Computed values

crystal  space group  method  remark  ω_max(Γ) [1/cm]
LiBeAs  P4/nmm  r²SCAN  without LO-TO splitting  570
Cu3TaTe4  P-43m  r²SCAN+rVV10  without LO-TO splitting  226
SrBi2S4  No. 166  r²SCAN+rVV10  without LO-TO splitting  270
RaSrHf2O6  No. 63  GGA-PBEsol  without LO-TO splitting  800
RbPbF3  No. 161  r²SCAN  without LO-TO splitting  397
Na4Si5O12  No. 46  r²SCAN+rVV10  without LO-TO splitting  1250
BiBr3  No. 14  r²SCAN+rVV10  without LO-TO splitting  186
orthorhombic CaCl2  No. 58  r²SCAN+rVV10  without LO-TO splitting  255
InHfNbN4  Ima2  r²SCAN  without LO-TO splitting  780
RbBaLuF6  No. 149  r²SCAN  without LO-TO splitting  478
Ba2Bi2O2Se3  No. 12  r²SCAN  without LO-TO splitting  545
NbP3O10  P1  r²SCAN  without LO-TO splitting  1448